Simulation summary

DFT-r2SCAN gives Ar_i migration in tetragonal TiAlN2 (#141) (Ar substituting for N and displacing it when at rest, top saddle along the 3D diffusion path, Ar bonded to 2 Al, 4 N and 2 Ti, host N shifted off ideal lattice positions) a minimum Ar-Al distance of 2.08 Å, a minimum Ar-N distance of 2.12 Å, a minimum Ar-Ti distance of 2.20 Å and an off-center displacement of Ar from the vacancy at the nearest ideal N site of 0.82 Å.